Simulation summary

RPBE//rev-vdW-DF2 predicts that MoO₂Cl₂* → MoO₂Cl* + Cl* on Mo(321) precovered with 10.8 O/nm² (slab cell with a surface area of 1.11 nm²) (remark: the layer rearranges into a higher form than its reference, and a lower one may exist; further bonds break past the saddle) has an E_TS relative to the gas-phase reactant of -0.30 eV.
rev-vdW-DF2 gives N₂H₄* → 2 NH₂* on acac-precovered Ru(0001) (1.9 acac/nm²) (1.59 nm² cell, acac: acetylacetonate) (remark: this method missed its lab check on clean surfaces' barriers; any barrier to entering the layer is left out) an E_TS relative to the gas-phase reactant of -1.64 eV.
r²SCAN+rVV10//rev-vdW-DF2 predicts that the reaction N2H4* → NH2NH* + H* on Rh(111) precovered with 4.0 NH per nm² (1.01 nm² cell) (remark: the same calculation in rev-vdW-DF2 missed its lab check on clean surfaces' barriers; any barrier to entering the layer is left out; the slab's lower magnetic state isn't used) has an E_TS relative to the gas-phase reactant of -0.60 eV.